{"compound": "HCoS2", "space_group": "Cmcm", "method": "PET-OMat-S (machine-learned potential)", "heat of formation [eV atom⁻¹]": -0.24}